| compound | space group | system | theory | remark | result |
|---|---|---|---|---|---|
| gas-phase dissociative ionization e⁻ + SiCl3(iPr-amd) → SiCl3⁺ + iPr-amd + 2 e⁻ | - | iPr-amd: N,N'-diisopropylacetamidinato | PBE0-D3(BJ)//ωB97X-D3(BJ) | not checked against measurements | minimum energy thermochemically required for the reaction at 0 K 12.09 eV |
| a single Ge adatom on Mo(211) | - | - | PBEsol | the same calculation in r2SCAN+rVV10 missed its lab check on barriers | activation energy for adatom hopping along the easiest direction 0.467 eV; E<sub>a</sub> for hopping along the second-fastest diffusion direction 1.735 eV; barrier for replacement of a surface-layer atom by the adatom (exchange process) 1.705 eV |
| BN | F-43m | recoil event initiated on the boron sublattice, PKA coordinated by 4 N, 184-atom supercell, 0 K, recoil about 3° off [100] and 53° from the direction to a bonded neighbor, impact parameter 0.2 Å with the B atom 3.6 Å ahead, single trajectory, PKA energy 35.7 eV | HSE06 on r²SCAN geometries | not checked against measurements | maximum potential energy along the trajectory relative to the perfect crystal 27.68 eV |
| beta-Ga2O3 | C2/m | Re on Ga's site, charge +1, spin 3/2, on the Ga site with 6 O at a mean 2.00 Å, about Cs symmetry, nucleus: Ga with 4 O at 1.82 to 1.89 Å, 3.37 Å from the atom with the most spin | r²SCAN on HSE06 geometries | the isotropic part lacks core polarization; in a test radical the isotropic part was over 25% off the all-electron value | A<sub>iso</sub>(⁶⁹Ga) 20.0 MHz; ⁶⁹Ga anisotropic hyperfine parameter b (A∥ = a + 2b) 1.11 MHz |
| the reaction Ni(CH2CHCH2)2* → Ni(CH2CHCH2)* + CH2CHCH2* on Al-terminated NiAl(100) | - | - | r²SCAN+rVV10//rev-vdW-DF2 | the same calculation in rev-vdW-DF2 missed its lab check | activation energy from the adsorbed reactant 0.00 eV; transition-state energy referenced to the vapor-phase reactant -3.99 eV |
| substitutional Pd at the Ti site 2.8 Å below the Si/Ti-terminated C54-TiSi<sub>2</sub>(131) surface | - | a < b < c setting | RPBE on rescaled rev-vdW-DF2 geometries | the same calculation in rev-vdW-DF2 missed its lab check on pure metals | reaction energy ΔE for host + Pd(s) → Pd-substituted host + Ti(s) 1.37 eV; segregation energy E<sub>seg</sub> with respect to the same type of site at a depth of 4.6 Å (negative if this site is favoured) 0.24 eV |
| amorphous La2O3 | - | reaction La-O + HCl → La-Cl + H-O of one molecule with one La-O bond, at one 2.78 Å bond picked for a low transition state and for a low product, with the attacked La bonded to 7 O, and the leaving O to 4 La at angles of 83°, 103° and 163° to the bond | r²SCAN+rVV10 | a learned potential made the glass; other bonds change too; the molecule falls apart with no barrier; counted from a lower form of the glass | ZPVE contribution to the reaction energy ΔE<sub>r</sub> (w.r.t. the gas-phase reactant and guest-free glass) 0.16 eV |
| amorphous In-Ga oxide (In:Ga = 2:1) | - | In atom (bonded to 6 O at 2.06 to 2.30 Å) (the higher in coupling of 2 such), defect-free, quenched sample 7 | LAK on r²SCAN geometries | such values missed their lab check, which had only other elements; a learned potential made the glass | ¹¹⁵In quadrupolar coupling constant C_Q -181 MHz |
| OH-containing amorphous SiO<sub>2</sub> (OH/Si molar ratio 1/6, cell composition Si<sub>36</sub>O<sub>75</sub>H<sub>6</sub>) | - | reaction Si-O + CH3OH → Si-OCH3 + H-O of one molecule with one Si-O bond, one representative site, d(Si–O) = 1.61 Å, ∠Si–O–Si = 156°, attacked Si bound to 4 O, leaving O to 2 Si | r²SCAN+rVV10 | the glass is a bond-switching model | zero-point contribution to the precursor-state energy (referenced to the gas-phase molecule and pristine glass) 0.09 eV; zero-point correction to E<sub>TS</sub>, with the free gas and the empty glass as reference -0.03 eV; ZPVE contribution to the reaction energy ΔE<sub>r</sub> (w.r.t. the gas-phase reactant and guest-free glass) 0.07 eV |
| stack of ZrO<sub>2</sub> (monoclinic, (010) orientation) between TiN(001) electrodes with its oxygen content raised by 5.5 atoms/nm² | - | Zr atom (bonded to 6 O at 2.02 to 2.27 Å and 1 Cl at 2.57 Å; bonded to the added Cl; 3.5 Å into the monoclinic ZrO2(010) from the electrode's outer plane) at interstitial Cl (2.3 Å into the monoclinic ZrO2(010) from the electrode's outer plane) in a stack | r²SCAN ΔSCF | atoms' shifts narrowly missed their lab check; one small model of the interface; a final state screened by an electron from the metal, up to 1 eV under the poorly screened one; the oxide's binding energies are probably too high | Zr 3d XPS binding energy difference (solid vs. Fermi level minus gas-phase ZrF<sub>4</sub> vs. vacuum level) -9.44 eV |
| SiC | P6<sub>3</sub>mc | interstitial helium at the basal 90° Shockley partial with an silicon core, 4H polytype, Burgers vector 1/3⟨1-100⟩, line along ⟨11-20⟩, glide plane (0001), core structure: glide set, with the single-period reconstruction, one defect per 12.3 Å of line | r²SCAN | - | distance between helium and its closest atom in the bulk, charge 0 2.01 Å; Lowdin charge of He, bulk defect in charge state 0 0.11 e; relaxation volume Ω<sub>rel</sub> in the bulk for charge state 0 3.5 Å^3 |
| α-cristobalite SiO2(101) with 4.9 single silanols per nm² | - | band of the O-H stretch of hydrogen-bonded OH bonded to Si (the higher in wavenumber of 2 such; one mode per cell) at the reacting site after the step O-Ru(EtCp)* + N2H4 → O-Ru(NHNH2)* + EtCpH (earlier: Ru(EtCp)(dmpd) binds at O-H and loses dmpd as Hdmpd; dmpd = 2,4-dimethylpentadienyl), 1.6 nm² cell | PBEsol | the product may have lower forms | mean length of the bonds involved in the stretch 1.002 Å |